| crystal | symmetry | system | lab value | functional | result |
|---|---|---|---|---|---|
| Zr2VI6 | R-3m | - | - | r2SCAN+rVV10 | density 5.89 g/cm^3; E_compound − E_competing phases 37 meV atom⁻¹; cohesive energy per atom 3.80 eV/atom |
| VCl3 | #167 | - | VCl3 (R-3): density = 2.87 g/cm³ (X-ray density), cohesive energy = 3.76 eV per atom (heats of formation) | r2SCAN+rVV10 | density 3.15 g/cm^3; cohesive energy per atom 3.85 eV/atom; N(E_F) 0.094 per eV per atom |
| GdLiCs2Cl6 | #225 | - | - | PBE | density 3.51 g/cm^3; E_compound − E_competing phases 0 meV atom⁻¹; cohesive energy per atom 3.70 eV/atom |
| SnPbCa2O6 | #146 | NSP calculation | - | r2SCAN | density 6.00 g/cm^3; cohesive energy per atom 4.95 eV/atom |
| NiCoW4B4 | #47 | - | - | r2SCAN | density 14.59 g/cm^3; E_compound − E_competing phases 1 meV atom⁻¹; cohesive energy per atom 7.04 eV/atom; N(E_F) 0.39 per eV per atom |
| Sc(OH)2Br | P21/c | - | - | r2SCAN+rVV10 | density 2.98 g/cm^3; E_compound − E_competing phases 55 meV atom⁻¹; cohesive energy per atom 4.72 eV/atom |
| AuTeCl | P21/m | - | - | r2SCAN+D4 | density 7.20 g/cm^3; E_compound − E_competing phases 60 meV atom⁻¹ |
| WS2 | #157 | - | WS2 (P63/mmc): cohesive energy = 5.71 eV per atom (heats of formation); WS2 (tungstenite, hexagonal, P63/mmc): density = 7.5 g/cm³ (283 K) | PBE | density 6.31 g/cm^3; E_compound − E_competing phases 111 meV atom⁻¹; cohesive energy per atom 5.56 eV/atom |